First-principles data

[HSE06+D3(BJ)] TiSnS3Se [Cm] (remark: doubtful: it includes the strain energy of another functional's geometry): formation energy = -1.0 eV per atom
[OFR2] CsBi2F7 [Cmmm], (100) surface, 14.5 Å film: ionization energy = 6.4 eV